Simulation summary

HSEsol+SOC predicts that ordered Ga$_{0.75}$Al$_{0.25}$N [R3m] has a lowest optical-branch frequency at the BZ center (negative for an imaginary mode) of 108.9 cm-1.
SevenNet-l3i5 (machine-learned potential) gives ZrCoGe$_2$Si$_2$ [R3m] a lowest optical-branch frequency at the BZ center (negative for an imaginary mode) of 106.7 cm-1.
PBEsol gives ordered Cd$_{0.2}$Zn$_{0.8}$S$_{0.4}$Te$_{0.6}$ [R3m] (+1.6% (10$\bar{1}$0) biaxial strain, out-of-plane dimension fixed) a lowest optical-branch frequency at the BZ center (negative for an imaginary mode) of 28.89 cm-1.
r2SCAN predicts that Zr$_4$N (zirconium nitride) [Cmmm] has a lowest optical-branch frequency at the BZ center (negative for an imaginary mode) of 42.45 cm-1.
PET-OMat-S (machine-learned potential) gives CoB [P63/mmc] a lowest optical-branch frequency at the BZ center (negative for an imaginary mode) of 254.2 cm-1.
rVV10 predicts that InGa$_2$TeSe$_2$ [P3m1] (+1.2% equibiaxial strain in (0001)) has a lowest optical-branch frequency at the BZ center (negative for an imaginary mode) of 15.99 cm-1.
PBEsol predicts that Ti$_4$IrZn intermetallic [P4/mmm] has a lowest optical-branch frequency at the BZ center (negative for an imaginary mode) of 108.4 cm-1.
PET-OMAD-S (machine-learned potential) gives LuAuSSe [R$\bar{3}$m] a lowest optical-branch frequency at the BZ center (negative for an imaginary mode) of -45.02 cm-1.
HSE06 predicts that ordered Cd$_{0.4}$Zn$_{0.6}$O [Cm] (+2.4% axial strain along [100] at fixed cross-section) has a lowest optical-branch frequency at the BZ center (negative for an imaginary mode) of 66.80 cm-1.
HSE06 predicts that chalcostibite copper antimony disulfide (uniaxial strain ∥ [100]: +3.6%) has a lowest optical-branch frequency at the BZ center (negative for an imaginary mode) of 36.26 cm-1.
PBEsol predicts that In5GaP5As [P3m1] (+1% biaxial strain in the (11-20) plane) has a lowest optical-branch frequency at the BZ center (negative for an imaginary mode) of 32.23 cm-1.
MACE-MPA-0 (machine-learned potential) gives Ba$_3$In$_4$O$_9$ (barium indium oxide) [R$\bar{3}$] a lowest optical-branch frequency at the BZ center (negative for an imaginary mode) of -92.40 cm-1.
SevenNet-0 (machine-learned potential) gives open-framework silicon (Si24) (-1% equibiaxial strain in (010)) a lowest optical-branch frequency at the BZ center (negative for an imaginary mode) of 51.73 cm-1.
HSE06 gives L12 PdCu3 [Pm-3m] (at 3 GPa) a lowest optical-branch frequency at the BZ center (negative for an imaginary mode) of 148.5 cm-1.
PET-OMat-S (machine-learned potential) predicts that MnAs2 [Pnnm] has a lowest optical-branch frequency at the BZ center (negative for an imaginary mode) of 89.72 cm-1.
MACE-MPA-0 (machine-learned potential) gives AlB2-type vanadium diboride [P6/mmm] (uniaxial strain ∥ [0001]: +3%) a lowest optical-branch frequency at the BZ center (negative for an imaginary mode) of 420.8 cm-1.
PET-OMat-S (machine-learned potential) predicts that Zn4SeS2Te [Cm] has a lowest optical-branch frequency at the BZ center (negative for an imaginary mode) of 44.45 cm-1.
PET-OMat-S+D3(BJ) (machine-learned potential) gives Na$_2$TaSBr$_5$ [I4mm] a lowest optical-branch frequency at the BZ center (negative for an imaginary mode) of -61.36 cm-1.
r2SCAN gives ordered Cd$_{0.6}$Hg$_{0.4}$S$_{0.2}$Se$_{0.8}$ [R3m] a lowest optical-branch frequency at the BZ center (negative for an imaginary mode) of 17.75 cm-1.
PBEsol gives Sc4ZrO4 [I4/m] a lowest optical-branch frequency at the BZ center (negative for an imaginary mode) of 176.6 cm-1, a phonon-limited in-plane resistivity ρ$_{ab}$ at 300 K of 29.19 μΩ·cm, a phonon resistivity ρ$_{ph}$ parallel to c at T = 300 K of 55.86 μΩ·cm, a total EPC strength λ of 0.549 and an electron mean free path (EMFP) at 300 K of 3.902 nm.
PET-OMat-S (machine-learned potential) gives PtNiCu$_2$ intermetallic [P4/mmm] a lowest optical-branch frequency at the BZ center (negative for an imaginary mode) of 131.8 cm-1.
PET-MAD-S 1.6 (machine-learned potential) predicts that CaZn$_3$Al$_4$ intermetallic [P4/mmm] has a lowest optical-branch frequency at the BZ center (negative for an imaginary mode) of 81.58 cm-1.
r2SCAN gives InAl4Sb5 [I-4m2] (-2.4% biaxial strain in the (001) plane, other dimensions held) a lowest optical-branch frequency at the BZ center (negative for an imaginary mode) of 39.71 cm-1, an average high-frequency dielectric constant of 10.57 and a direction-averaged n(0) of 3.251.
PET-OMAD-S (machine-learned potential) gives Sn5C [P-6m2] a lowest optical-branch frequency at the BZ center (negative for an imaginary mode) of 14.28 cm-1.
r2SCAN predicts that Sc2Se3 [Pnma] (+4.5% biaxial strain in the (001) plane) has a lowest optical-branch frequency at the BZ center (negative for an imaginary mode) of 41.73 cm-1.
r2SCAN predicts that In$_3$Bi$_2$ intermetallic [P$\bar{3}$m1] (same cell size and shape as In$_3$Sb$_2$) has a lowest optical-branch frequency at the BZ center (negative for an imaginary mode) of 42.89 cm-1.
PBEsol gives TiTa$_3$Si$_2$ (titanium tantalum silicide) [Fmm2] (+1.5% (001) biaxial strain, out-of-plane dimension fixed) a lowest optical-branch frequency at the BZ center (negative for an imaginary mode) of 106.9 cm-1.
HSE06 predicts that TaO2 [P42/mnm] (on the lattice of VO2) has a lowest optical-branch frequency at the BZ center (negative for an imaginary mode) of -260.1 cm-1.
PET-MAD-S 1.6+D3(BJ) (machine-learned potential) gives LaFBr2 [P63/mmc] (+0.75% uniaxial strain along [11-20]) a lowest optical-branch frequency at the BZ center (negative for an imaginary mode) of 19.41 cm-1.
PET-MAD-S 1.6 (machine-learned potential) gives Zn5S2Se2Te [Imm2] a lowest optical-branch frequency at the BZ center (negative for an imaginary mode) of 50.90 cm-1, an average κ$_L$ at 300 K of 12.41 W m-1 K-1 and a lattice thermal conductivity (κ$_{xx}$ + κ$_{yy}$ + κ$_{zz}$)/3 at 300 K with one isotope per element of 12.92 W m-1 K-1.
r2SCAN predicts that ReB2-type ruthenium diboride (+2% axial strain along [0001] at fixed cross-section) has a lowest optical-branch frequency at the BZ center (negative for an imaginary mode) of 172.3 cm-1.
rVV10 gives Pb$_2$ZnO$_2$Cl$_2$ [C2/m] a lowest optical-branch frequency at the BZ center (negative for an imaginary mode) of 59.83 cm-1.